| Compound | Case | Functional | Remark | Stable charge state for EF from EV to EC in Si0.25Ge0.75 [e] |
|---|---|---|---|---|
| Ge dangling bond (backed by two Ge and one Si) with added SH near the interface of SiO2 on relaxed Si0.25Ge0.75(001) | depth in Si0.25Ge0.75 = 0.5 Å, relative to interface 2 | HISS | one site in one model; shallow levels aren't counted; a lower structure may be missing; its depth differs with its charge | 0.00 |